Simulation summary

| Formula | Case | Theory | Remark | Result |
|---|---|---|---|---|
| porous OSG low-k dielectric (SiCOH) with Si:CH3 = 3:2 (represented by Si27C18O45H54) | reaction Si-O + H2O → Si-OH + H-O of one molecule with one Si-O bond, at one 1.63 Å bond picked as typical, with the attacked Si bonded to 3 O and 1 C, and the leaving O to 2 Si at an angle of 133° to the bond, with the molecule beside it, before it reacts | r²SCAN+rVV10 | the glass is a bond-switching model | separation between the Si under attack and the departing O 1.64 angstrom; Si···O separation of the attacked centre and the guest molecule's O 3.67 angstrom; distance of the transferred hydrogen atom from the molecule's oxygen atom 0.97 angstrom; distance between the leaving O and the transferred H 3.32 angstrom |
| Si32C16O48H32 supercell representing OSG (SiCOH) with one CH2 bridge per three oxygen bridges | reaction Si-O + H2 → Si-H + H-O of one molecule with one Si-O bond, at one 1.62 Å bond picked as typical, with the attacked Si bonded to 3 O and 1 C, and the leaving O to 2 Si at an angle of 138° to the bond, with the molecule beside it, before it reacts | r²SCAN+rVV10 | the glass is a bond-switching model | separation between the Si under attack and the departing O 1.62 angstrom; distance between the attacked Si and the attacking H of the molecule 3.78 angstrom; H···H distance (attacking atom of the molecule to transferred atom) 0.74 angstrom; distance between the leaving O and the transferred H 5.85 angstrom |
| Si2N2O (amorphous) | reaction Si-O + HF → Si-F + H-O of one molecule with one Si-O bond, at one 1.63 Å bond picked for a low transition state, with the attacked Si bonded to 3 O and 1 N, and the leaving O to 2 Si at an angle of 120° to the bond, in the product | r²SCAN+rVV10 | a learned potential made the glass; the attacked bond doesn't fully break | separation between the Si under attack and the departing O 1.90 angstrom; Si···F separation of the attacked centre and the guest molecule's F 1.63 angstrom; distance of the transferred hydrogen atom from the molecule's fluorine atom 2.33 angstrom; distance between the leaving O and the transferred H 0.99 angstrom |
| organosilica glass (SiCOH) with equimolar CH3 and Si (model composition Si22C22O33H66) | reaction Si-O + HBr → Si-Br + H-O of one molecule with one Si-O bond, at one 1.64 Å bond picked for a low transition state, with the attacked Si bonded to O at 1.61, O at 1.64, O at 1.64 and C at 1.84 Å, and the leaving O to 2 Si at an angle of 127° to the bond, with the molecule beside it, before it reacts | r²SCAN+rVV10 | the glass is a bond-switching model | separation between the Si under attack and the departing O 1.66 angstrom; Si···Br separation of the attacked centre and the guest molecule's Br 4.30 angstrom; distance of the transferred hydrogen atom from the molecule's bromine atom 1.46 angstrom; distance between the leaving O and the transferred H 1.77 angstrom |
| fluorinated silicate glass (SiOF) containing 7 at.% F (Si36F8O68 cell) | reaction Si-O + HF → Si-F + H-O of one molecule with one Si-O bond, at one 1.62 Å bond picked for a low transition state, with the attacked Si bonded to 1 F and 3 O, and the leaving O to 2 Si at an angle of 122° to the bond, with the molecule beside it, before it reacts | r²SCAN+rVV10 | the glass is a bond-switching model | separation between the Si under attack and the departing O 1.61 angstrom; Si···F separation of the attacked centre and the guest molecule's F 4.25 angstrom; distance of the transferred hydrogen atom from the molecule's fluorine atom 0.95 angstrom; distance between the leaving O and the transferred H 3.23 angstrom |
| H-containing amorphous SiOCN (11 at.% H, simulated as Si40O40N18C10H14) | reaction Si-O + H2O → Si-OH + H-O of one molecule with one Si-O bond, at one 1.67 Å bond picked for a low product, with the attacked Si bonded to 3 O and 1 C, and the leaving O to 2 Si at an angle of 172° to the bond, in the product | r²SCAN+rVV10 | the glass is a bond-switching model | separation between the Si under attack and the departing O 3.54 angstrom; Si···O separation of the attacked centre and the guest molecule's O 1.62 angstrom; distance of the transferred hydrogen atom from the molecule's oxygen atom 1.67 angstrom; distance between the leaving O and the transferred H 0.98 angstrom |
| amorphous silicon oxycarbide with 9% C and no H (modelled as Si42C10O64) | reaction Si-O + H2O → Si-OH + H-O of one molecule with one Si-O bond, at one 1.63 Å bond picked as typical, with the attacked Si bonded to 3 O and 1 C, and the leaving O to 2 Si at an angle of 139° to the bond, in the product | r²SCAN+rVV10 | the glass is a bond-switching model; other bonds change too | separation between the Si under attack and the departing O 3.21 angstrom; Si···O separation of the attacked centre and the guest molecule's O 1.72 angstrom; distance of the transferred hydrogen atom from the molecule's oxygen atom 3.10 angstrom; distance between the leaving O and the transferred H 0.97 angstrom |
| SiO2 (amorphous) | reaction Si-O + HBr → Si-Br + H-O of one molecule with one Si-O bond, at one 1.62 Å bond picked as typical, with the attacked Si bonded to 4 O, and the leaving O to 2 Si at an angle of 128° to the bond, in the product | r²SCAN+rVV10 | a learned potential made the glass | separation between the Si under attack and the departing O 2.54 angstrom; Si···Br separation of the attacked centre and the guest molecule's Br 2.22 angstrom; distance of the transferred hydrogen atom from the molecule's bromine atom 2.74 angstrom; distance between the leaving O and the transferred H 0.97 angstrom |
| phosphosilicate glass (PSG) with P:Si = 1:8 (Si32P4O74 model) | reaction Si-O + NH3 → Si-NH2 + H-O of one molecule with one Si-O bond, at one 1.61 Å bond picked as typical, with the attacked Si bonded to 4 O, and the leaving O to 2 Si at an angle of 156° to the bond, in the product | r²SCAN+rVV10 | the glass is a bond-switching model; other bonds change too; the attacked bond doesn't fully break | separation between the Si under attack and the departing O 1.84 angstrom; Si···N separation of the attacked centre and the guest molecule's N 1.86 angstrom; distance of the transferred hydrogen atom from the molecule's nitrogen atom 3.21 angstrom; distance between the leaving O and the transferred H 0.99 angstrom |
| Al2SiO5 (amorphous) | reaction Si-O + H2O → Si-OH + H-O of one molecule with one Si-O bond, at one 1.61 Å bond picked for a low transition state, with the attacked Si bonded to 4 O, and the leaving O to 1 Si and 1 Al at an angle of 122° to the bond, with the molecule beside it, before it reacts | r²SCAN+rVV10 | a learned potential made the glass; other bonds change too | separation between the Si under attack and the departing O 1.63 angstrom; Si···O separation of the attacked centre and the guest molecule's O 3.07 angstrom; distance of the transferred hydrogen atom from the molecule's oxygen atom 0.99 angstrom; distance between the leaving O and the transferred H 2.89 angstrom |
| OSG network (SiCOH) of composition Si30C10O55H30 with a third as many CH3 groups as silicon atoms | reaction Si-O + H2O → Si-OH + H-O of one molecule with one Si-O bond, at one 1.6 Å bond picked as typical, with the attacked Si bonded to 4 O, and the leaving O to 2 Si at an angle of 164° to the bond, in the product | r²SCAN+rVV10 | the glass is a bond-switching model | separation between the Si under attack and the departing O 3.42 angstrom; Si···O separation of the attacked centre and the guest molecule's O 1.62 angstrom; distance of the transferred hydrogen atom from the molecule's oxygen atom 1.75 angstrom; distance between the leaving O and the transferred H 0.97 angstrom |